First-principles data

At the HSE06 level, the Al(Si)-Co(i) complex in c-Si (charge 0, spin 1, about C3v symmetry, nucleus: Si with 4 Si at 2.35 to 2.36 Å, 4.58 Å from the atom with the most spin, mean of 3 alike) shows a net spin on the atom (in its Voronoi cell) of 0.007 electrons, a net s spin on the atom (in its PAW sphere) of 0.001 electrons and a net p spin on the atom (in its PAW sphere) of 0.003 electrons.